Simulation summary

According to r²SCAN+rVV10, the reaction O-H* + TiBr4 → O-TiBr3* + HBr (first ligand exchange) on hydroxylated anatase TiO₂(001) with 4.7 terminal OH/nm² (1.28 nm² cell) (remark: not checked against measurements) has a reaction energy with both reactants and products at infinite separation of -0.03 eV, an energy change from the separated reactants to the separated products, at the energetically preferred site found of -0.45 eV, a pre-desorption reaction energy, from separated reactants to adsorbed products of -0.24 eV and an energy needed to release the adsorbed product into the gas phase of 0.22 eV.
According to HSE06 hybrid DFT, Ga on Sn's site next to a vacancy of O in rutile SnO2 [P42/mnm] (charge +2, spin 1/2, about Cs symmetry, nucleus: O with 1 Ga at 2.19 Å and 2 Sn at 2.20 to 2.21 Å, with the most spin) has a ¹⁷O Fermi contact term of -53.3 MHz, an axial component of the ¹⁷O hyperfine tensor, (A∥ − A_iso)/2 of -132 MHz, a ¹⁷O quadrupole coupling constant of -13.2 MHz, a nuclear quadrupole coupling asymmetry η of 0.20, a N↑ − N↓ in the atom's Voronoi cell of 0.905 electrons and an integrated s spin density inside the atomic PAW sphere of 0.013 electrons.
At the DD-PBE0 on r²SCAN geometries level, one extra Ag atom in phosphosilicate glass whose P:Si atomic ratio is 1:8 (mean over cells' lowest sites) (remark: not checked against measurements; the glass is a bond-switching model) shows a (+/−) transition level above the valence band of 6.98 eV.
At the HSE06 ΔSCF level, a Hf atom (bonded to 5 O at 1.93 to 2.28 Å; 2.0 Å from the defect's centre; 1.2 Å into the monoclinic HfO2 from the interface) at an O vacancy (charge 0; 2.5 Å into the monoclinic HfO2 from the interface) in a stack of interface model of monoclinic HfO₂(001) on a-SiO₂ (remark: atoms' shifts narrowly missed their lab check; one small model of the interface; the frozen core made Hf's shifts 21% too large in test molecules) shows a ΔE_B(Hf 4f) relative to the average inside defect-free monoclinic HfO₂ of -0.78 eV.